Simulation summary

gas-phase dissociation Ta(tBu)Cl4 → TaCl4 + tBu by r2SCAN-D4//ωB97X-D3(BJ) (remark: not checked against measurements) → BDE at 0 K 1.73 eV
half-monolayer (2×1) phase of O in triply coordinated sites on Mo(110), C atom (in C8H8O2Ru; bonded to O and Ru) of reacted tricarbonyl(1,3-cyclohexadiene)ruthenium (split into C8H8O2Ru (on Mo and O) and CO (on Mo)), at a coverage of 0.89/nm² by PBEsol ΔSCF on r2SCAN+rVV10 geometries (remark: its lab check passed, but had no case like this; other products may be lower) → C 1s binding energy (referenced to the Fermi level, calibrated to one measured line) 285.87 eV
the reaction Ti(CH3)Cl3* + H* → Ti(CH3)Cl2* + HCl* on Si-terminated C54-TiSi2(111) by optB88-vdW//rev-vdW-DF2 (remark: the same calculation in rev-vdW-DF2 missed its lab check) → energy barrier measured from the isolated adsorbed reactants 1.58 eV
NH₂/NH-terminated β-Si₃N₄(101̄0) with 4.5 NH₂ nm⁻² and 4.5 NH nm⁻², N atom (in C6H18HfN3; bonded to 2 C and Hf; one of 3 alike) of the adsorbed product of the step N-H* + Hf(NMe2)4 → N-Hf(NMe2)3* + HNMe2, at a coverage of 0.76/nm² by PBEsol ΔSCF on r2SCAN+rVV10 geometries (remark: not checked against measurements; the product may have lower forms) → N 1s core-level shift with respect to N bound to 2 C and Hf in gas-phase Hf(NMe2)4 -1.44 eV
a-In–Ga–Zn–O with cation ratio In:Ga:Zn = 4:1:1, O atom (bonded to 2 In and 1 Ga; 3.99 Å from the defect) at interstitial H (charge +1; as a hydroxyl; nearest metals In at 2.4 Å, In at 2.6 Å, In at 2.7 Å, Zn at 2.7 Å and In at 3.1 Å) by r²SCAN (remark: not checked against measurements; a learned potential made the glass; without the cell's charged background, about 0.2 eV higher per unit of positive charge; with the core hole its sign may differ) → O 1s BE shift (initial state only) vs. mean O BE of the defect-free film 0.10 eV, ΔE_B(O 1s, initial state) with respect to the same site in the defect-free cell 0.05 eV
reduced-density amorphous InGaZnO₄ (ρ = 5.24 g cm⁻³), O atom (neighbours Zn at 1.81 Å (which has 3 O), Ga at 1.84 Å (4 O), In at 2.07 Å (4 O); 2.31 Å from the defect) at an O vacancy (charge +2; the missing O was bonded to 2 In and 2 Zn; nearest metals In at 2.4 Å, Zn at 2.4 Å, Zn at 2.5 Å, In at 2.7 Å and Ga at 3.4 Å) by HSE06 on r2SCAN geometries (remark: such values missed their lab check; a learned potential made the glass) → NQCC C_Q for ¹⁷O 6.39 MHz, asymmetry η_Q of the quadrupole coupling tensor 0.14
gas-phase reaction As(vinyl)3 → AsH(vinyl)2 + C2H2 by ωB97M(2)//PBE0-D3(BJ) (remark: not checked against measurements) → enthalpy change of the reaction at 298 K 157.3 kJ mol⁻¹
OH-terminated bixbyite Y₂O₃(111) with a bridging OH density of 3.1 nm⁻² by r2SCAN ΔSCF on r2SCAN+rVV10 geometries (remark: its lab check passed, but had no case like this; its calibration, in a metal, may not carry over) → bulk-like Y 3d5/2 binding energy at about 4 Å depth (vacuum-level reference, calibrated using one measured line) 159.92 eV
monoclinic (P21/c) ZrO2 with Dy on 18.8% of the cation sites and compensating vacancies on 4.69% of the O sites, stress-free, one quasi-random Zr26Dy6O61 cell by r2SCAN+rVV10 → volumetric mass density 6.222 g/cm3, effective frequency of the polar lattice vibrations 334 cm^-1
zinc-blende InAs in F-43m, B on As's site, charge -2, no free-carrier scattering, 1e20 defects/cm³ by PBEsol (partly with r2SCAN force constants) + T-matrix and Boltzmann transport (remark: the same calculation in r2SCAN missed its lab check on dopants that give free carriers; the defect's scattering is probably a little low; the host's gap nearly or wholly closes in this functional) → κ_L reduction at 300 K 26 %, increase in thermal resistivity at 300 K 17 m K/kW
the reaction CCCC* → 2 C2* on Ru/Si-terminated CsCl-type RuSi(110) by rev-vdW-DF2 (remark: not checked against measurements; the surface itself rearranges) → reaction energy for separately adsorbed reactants and products 0.33 eV
Σ67 (337)[1-10] symmetric tilt grain boundary in fcc Ir by r²SCAN → minimum Ir–Ir separation 2.49 Å